Computed values

Task: estimate the GGA-PBEsol result for the band of the Si-O stretch of OH bonded to Hf and Si (one mode per cell) at the reacting site after the step O-HfCl3* + H → O-HfCl2* + HCl (earlier: HfCl4 binds at O-H and loses Cl as HCl) on OH-terminated α-cristobalite SiO2(101) with 4.9 single Si-OH groups per nm² (1.6 nm² surface cell) (remark: such values missed their lab check in r2SCAN+rVV10; the product may have lower forms; less sure, as it couples to atoms that were held).
Answer: harmonic vibrational wavenumber ν̃ 786 1/cm

Task: estimate the PW6B95-D3(BJ)//ωB97X-D3(BJ) result for the gas-phase ligand exchange MoHCp(CO)3 + SiH2Cl2 → MoCpCl(CO)3 + SiH3Cl (remark: not checked against measurements; part of the path wasn't followed, so the barrier may be higher).
Answer: enthalpy of the singlet transition state relative to the separated reactants at 298 K 140.9 kJ mol⁻¹

Task: estimate the harmonic transition-state theory on RPBE//rev-vdW-DF2 result for the reaction CH3OH* → CH3O* + H* on Al-terminated D023-ZrAl3(110).
Answer: log10(kf/s⁻¹) at 200 °C 9.5, log10(kf/s⁻¹) at 300 °C 10.1, log10(kf/s⁻¹) at 400 °C 10.5, log10(k_rev/s⁻¹) at 300 °C, per site at unit coverages -0.4 and log10 of the probability of reaction per surface impingement from the gas at 300 °C -3.5

Q: What does r2SCAN+rVV10 give for the etch step Cl2(g) → Cl (on a further Si) + Cl (on its neighbour Si), with the surface's Si-Si and Si-Si parted, and Si-H formed (the first reaction of Cl2 near the Si-Si back bond of (*Si)3SiH) on Si(111) with one H bonded to every outermost Si atom (1.15 nm² supercell)?
A: The r‡(Cl-Cl), bond cleaved in the reaction is 2.45 Å and the lower limit of the imaginary vibrational frequency at the transition state is 345 1/cm.

Q: What does r2SCAN on HSE06 geometries give for a fluorine-on-oxygen substitution neighboring an interstitial hydrogen atom (F_O–H_i) in θ-Al2O3 (q = -1, S = 1/2, 3-fold coordinated O site with a mean Al–O distance of 1.83 Å, approximate C1 symmetry) (remark: this charge is never the stable one)?
A: The total spin-up minus spin-down population of the Al atoms is 0.57 electrons, the total spin-up minus spin-down population of the F atoms is 0.06 electrons, the total spin-up minus spin-down population of the H atoms is 0.03 electrons and the total spin-up minus spin-down population of the O atoms is 0.34 electrons.

Q: What does DD-PBE0 on HSE06 geometries give for a nitrogen-on-phosphorus substitution neighboring a vacant phosphorus site (NP–VP) in zinc blende InP (charge 0, spin 1/2, about C1 symmetry, nucleus: In with 4 P at 2.56 to 2.57 Å, 4.27 Å from the atom with the most spin) (remark: this charge is never the stable one; the isotropic part lacks core polarization)?
A: The A_iso(¹¹⁵In) is 105 MHz and the ¹¹⁵In anisotropic HF coupling A_aniso (A∥ = A_iso + 2A_aniso) is 4.83 MHz.

Task: estimate the RPBE at r2SCAN's lattice result for a vacant germanium site neighboring an interstitial hydrogen atom (Va_Ge–H_i) in rutile GeO2 (P42/mnm, no. 136) (charge state -3, Cs symmetry).
Answer: H–O bond length at the defect 0.994 Å and H...O separation between the hydrogen of the defect and the closest acceptor it points towards 1.988 Å

Q: What does GGA-PBEsol give for the band of the rock of NH2 bonded to Si (the higher in wavenumber of 2 such; 2 modes per cell) at the reacting site after the step N-H* + MoCl5 → N-MoCl4* + HCl on β-Si3N4(0001) with 6.0 NH2 and 6.0 NH per nm² (1.5 nm² cell) (remark: such values missed their lab check in r2SCAN+rVV10; other bonds also changed, which the equation doesn't show; the product may have lower forms)?
A: The mean harmonic wavenumber weighted by IR intensity is 887 1/cm.